With MACE-MPA-0 (machine-learned potential), we obtain for CsRbPuO2Br4 (space group Cm) (remark: doubtful: the cell and its end members may not have kept one structure) an energy of mixing from Cs2PuO2Br4 and Rb2PuO2Br4 in the C2/m structure of 2.148 meV/atom.